Simulation summary

crystal  system  method  remark  Gibbs free energy barrier at 25 °C (largest rise from the reactants or any preceding minimum) [kJ mol⁻¹]  log10(k_Eyring/s⁻¹) per bond at 25 °C with 1 mol/L etchant
aqueous-phase oxidation of GeH₂(SiH₃)-SiH₃ (a model cluster for SiGe) with H₂O₂ at the Ge-Si bond  4 further explicit waters, etchant at 1 mol/L, multistep oxidation  PBE0-D3(BJ)/SMD//B3LYP-D4  this method missed its lab check; ωB97M-V's barriers for Ge and SiGe are far above those from measured etch rates  107.2  -6.0
the aqueous cleavage of the Si-C bond of SiF3-C2H5 (a cluster model of a low-k film, as made or after a plasma) by OH⁻  3 further explicit waters, etchant at 1 mol/L, associative path  r2SCAN-D4/SMD//B3LYP-D4  this method missed its lab check  124.3  -9.0
reaction in which H₂O₂ oxidizes the Si-Si bond of the silicon model cluster Si(OH)₃-SiH(SiH₃)₂ in water  3 further explicit waters, etchant at 1 mol/L, multistep oxidation  ωB97M-V/C-PCM//B3LYP-D4  this method missed its lab check  101.1  -4.9
Ge–Si bond cleavage in Ge(OH)F₂-SiH₃ (a cluster model of SiGe) by F⁻ in aqueous solution  3 further explicit waters, etchant at 1 mol/L, associative path  r2SCAN-D4/SMD//B3LYP-D4  this method missed its lab check; ωB97M-V's barriers for Ge and SiGe are far above those from measured etch rates  141.2  -11.9